anatase TiO2 [I41/amd, No. 141], Al(Ti)–H(i) pair, net charge 0 e
functional: r²SCAN
remark: such values missed their lab check, which had only other elements
Ti 2p initial-state CLS (binding-energy scale, perfect-crystal reference) of one atom at a distance of 2.7 Å from the defect centre: 0.03 eV
Ti 2p initial-state CLS (binding-energy scale, perfect-crystal reference) of one atom at a distance of 3.1 Å from the defect centre: -0.09 eV
Ti 2p initial-state CLS (binding-energy scale, perfect-crystal reference) of one atom at a distance of 3.6 Å from the defect centre: 0.00 eV